SrCrMoO7 (Aem2); r2SCAN; crystallographic density D_x 3.41 g/cm3; decomposition energy (negative if stable) 43 meV per atom; cohesive energy E_c 5.40 eV per atom
caesium platinide (P4_2/mnm); PBE; crystallographic density D_x 4.64 g/cm3; cohesive energy E_c 2.31 eV per atom
NaMn2AlO6 (Cmcm); r2SCAN+rVV10; crystallographic density D_x 3.68 g/cm3; decomposition energy (negative if stable) 13 meV per atom; cohesive energy E_c 5.29 eV per atom
Na2Mn5As4 (I-42m); r2SCAN+rVV10; crystallographic density D_x 4.39 g/cm3; cohesive energy E_c 3.36 eV per atom
Rb2LiFeF6 (P4/mmm); r2SCAN+U; crystallographic density D_x 3.95 g/cm3; decomposition energy (negative if stable) 82 meV per atom
Pb3WO6 (P2_1/m); PBE; crystallographic density D_x 7.25 g/cm3; cohesive energy E_c 5.19 eV per atom
TmAg2In (Fm-3m); PBE; crystallographic density D_x 9.89 g/cm3; decomposition energy (negative if stable) -40 meV per atom; total DOS at the Fermi energy 0.36 per eV per atom
Li2ZnGeS4 (Pc); r2SCAN+rVV10; crystallographic density D_x 2.94 g/cm3; decomposition energy (negative if stable) -24 meV per atom; cohesive energy E_c 3.70 eV per atom [measured: Li2ZnGeS4 (α, orthorhombic): density 2.922 g/cm³ (calculated from X-ray cell)]
LaAcCl6 (Pmma); r2SCAN+rVV10; crystallographic density D_x 4.66 g/cm3; cohesive energy E_c 4.88 eV per atom
Ni6SbN2 (P-31m); r2SCAN+rVV10; crystallographic density D_x 7.42 g/cm3; decomposition energy (negative if stable) 261 meV per atom; cohesive energy E_c 4.46 eV per atom; total DOS at the Fermi energy 0.82 per eV per atom
MnFeCo (Pnma); r2SCAN; crystallographic density D_x 7.66 g/cm3; cohesive energy E_c 4.24 eV per atom; total DOS at the Fermi energy 0.55 per eV per atom
LaIrPtSi (Cmcm); r2SCAN; crystallographic density D_x 11.84 g/cm3; cohesive energy E_c 6.63 eV per atom; total DOS at the Fermi energy 0.323 per eV per atom
Pd6GeSi2 (P-62m); r2SCAN; crystallographic density D_x 9.78 g/cm3; cohesive energy E_c 4.81 eV per atom; total DOS at the Fermi energy 0.196 per eV per atom
AgMg(SO4)2 (C2/m); r2SCAN; crystallographic density D_x 3.66 g/cm3; decomposition energy (negative if stable) 11 meV per atom; cohesive energy E_c 4.34 eV per atom
Sr2Mg2Mn2Sn3 (I4mm); r2SCAN; crystallographic density D_x 4.65 g/cm3; decomposition energy (negative if stable) 38 meV per atom; cohesive energy E_c 3.02 eV per atom; total DOS at the Fermi energy 0.02 per eV per atom
LiNiSn (P63/mmc); r2SCAN; crystallographic density D_x 6.74 g/cm3; decomposition energy (negative if stable) 24 meV per atom; cohesive energy E_c 3.46 eV per atom; total DOS at the Fermi energy 0.36 per eV per atom
bcc elemental bismuth, non-spin-polarized; r2SCAN; crystallographic density D_x 11.17 g/cm3; cohesive energy E_c 2.05 eV per atom; total DOS at the Fermi energy 0.632 per eV per atom [measured: Bi (R-3m): cohesive energy 50 kcal/mol (298 K); Bi (native bismuth, R-3m): density 9.8 g/cm³]
potassium hexafluoroplatinate(V) (R-3); r2SCAN; crystallographic density D_x 5.03 g/cm3; decomposition energy (negative if stable) -54 meV per atom; cohesive energy E_c 3.41 eV per atom; total DOS at the Fermi energy 0.76 per eV per atom
Li2HPO4·2H2O (P1); r2SCAN+rVV10; crystallographic density D_x 2.14 g/cm3; decomposition energy (negative if stable) 20 meV per atom; cohesive energy E_c 4.29 eV per atom
Tl2GaF5 (P2_1/m); PBE; crystallographic density D_x 5.80 g/cm3; decomposition energy (negative if stable) 6 meV per atom; cohesive energy E_c 3.79 eV per atom
LiTaOCl4 (C2/c); r2SCAN+rVV10; crystallographic density D_x 3.96 g/cm3; decomposition energy (negative if stable) 40 meV per atom; cohesive energy E_c 4.64 eV per atom
CeNiC2 (Amm2); r2SCAN; crystallographic density D_x 7.02 g/cm3; decomposition energy (negative if stable) -46 meV per atom; cohesive energy E_c 6.30 eV per atom; total DOS at the Fermi energy 0.45 per eV per atom
LuRhGe2 (Immm); r2SCAN; crystallographic density D_x 9.65 g/cm3; cohesive energy E_c 5.20 eV per atom; total DOS at the Fermi energy 0.246 per eV per atom
Ni6Al7 (R-3m); r2SCAN; crystallographic density D_x 5.57 g/cm3; decomposition energy (negative if stable) 12 meV per atom; cohesive energy E_c 4.73 eV per atom; total DOS at the Fermi energy 0.30 per eV per atom